Computed values

* ordered Zr0.5Ti0.5MnCo (C2221): PBEsol density 7.866 g/cc, average distance from each atom to its closest neighbor 2.492 Å, length of lattice vector a 6.781 Å, unit-cell edge length b 6.786 Å, unit-cell parameter c 6.732 Å
* Ca3Ga4Si2 (C2/m): mBEEF DOS within ~0.2 eV of E_F 0.266 states/eV per atom